r2SCANh run on ZnAlAsSe (R3m, rhombohedral) finished: magnetic moment = 0.00 μB per atom
r2SCAN run on tristrontium aluminate (Cm, monoclinic) finished: magnetic moment = 0.00 μB per atom
r2SCAN run on Zr2Zn3Al (R-3m, rhombohedral) finished: magnetic moment = 0.00 μB per atom
r2SCAN+rVV10 run on RbYP4O12 (C2/c, monoclinic) finished: magnetic moment = 0.00 μB per atom
r2SCAN+U+rVV10 run on Mg2VI6 (C2/m, monoclinic) (remark: the magnetic order is undecided) finished: magnetic moment = 0.33 μB per atom
r2SCAN run on BaPdGe (P2_13, cubic) finished: magnetic moment = 0.00 μB per atom
HSE06 run on In2Ge2O7 (Fd-3m) finished: magnetic moment = 0.00 μB per atom
r2SCAN run on FeSb3 (Im-3) finished: magnetic moment = 0.00 μB per atom
r2SCAN run on Sr3ZnAl4 (Pmmn) finished: magnetic moment = 0.00 μB per atom
r2SCAN run on PbNi2InO6 (R3, rhombohedral) finished: magnetic moment = 0.30 μB per atom
r2SCAN run on ordered Ga0.5Al0.5O (Ima2, orthorhombic) finished: magnetic moment = 0.00 μB per atom
HSE06 run on NaAl5Ti2O12 (Pba2, orthorhombic) finished: magnetic moment = 0.00 μB per atom
HSE06 run on beta-bismuth arsenate finished: magnetic moment = 0.00 μB per atom
HSE06 run on AgTaWO6 (Pna2_1, orthorhombic) finished: magnetic moment = 0.00 μB per atom
r2SCAN run on MgZn2Te3 (Imm2) finished: magnetic moment = 0.00 μB per atom
r2SCAN run on AlTi4Se8 (F-43m, cubic) finished: magnetic moment = 0.00 μB per atom